Calculated properties

[WC] LaLuO₃ in P3m1 (remark: doubtful): mean electron mass = 1.21 electron masses
[PBEsol] Y₂CdSe₄ in P3m1: mean electron mass = 0.77 electron masses
[LDA] ScInAl₂O₆ in P3̄m1, at 9 GPa: mean electron mass = 0.47 electron masses
[PBEsol+D3] CsBiF₆ in R3̄, +5.4% shear strain between [1-100] and [0001] (remark: doubtful: the differences between the cells may be largely numerical noise or rounding): mean electron mass = 1.16 electron masses
[r2SCAN] Tl3B2Ta2NbO12 in Amm2: mean electron mass = 0.73 electron masses
[LDA] Cd₆ZnS₇ in I4̄m2: mean electron mass = 0.11 electron masses
[PBE] paraelectric LiNbO3 in R-3c, at 4 GPa: mean electron mass = 0.58 electron masses
[PBEsol] MgB₂ZrO₆ in R3̄, -1.5% biaxial strain in the (0001) plane (remark: doubtful): mean electron mass = 2.42 electron masses